AM05 predicts that ordered InTe₀.₂₅S₀.₇₅ (No. 6) (remark: doubtful: it includes the strain energy of another functional's geometry) has a mixing energy relative to InS and InTe in the Pnnm structure of 24.91 meV/atom.